1. hydroxylated (101) face of α-cristobalite SiO2 with 4.9 OH nm⁻² present as single silanols, band of the bend of OH bonded to Hf and Si (the lower in wavenumber of 2 such; one mode per cell) at the reacting site before the step Hf-O-H* + TiCl4 → Hf-O-TiCl3* + HCl (earlier: HfCl4 binds at O-H and loses Cl as HCl, then H2O replaces the grafted group's Cl with OH, releasing HCl (three times)), A_cell = 1.6 nm²: PBEsol (remark: not checked against measurements; less sure, as it couples to atoms that were held; rough, from few k-points) infrared intensity (per cell, summed over both in-plane directions) 150 km/mol
2. β-Si3N4(0001) with 6.0 NH2 and 6.0 NH per nm², band of the Si-N stretch of NH bonded to Hf and Si (one mode per cell) at the reacting site before the step N-Hf(NH2)(NEtMe)2* + NH3 → N-Hf(NH2)2(NEtMe)* + HNEtMe (earlier: Hf(NEtMe)4 binds at N-H and loses NEtMe as HNEtMe, then NH3 replaces the grafted group's NEtMe with NH2, releasing HNEtMe), 1.5 nm² cell: rev-vdW-DF2 (remark: not checked against measurements) infrared intensity (per cell, field normal to the surface) 1.5 km/mol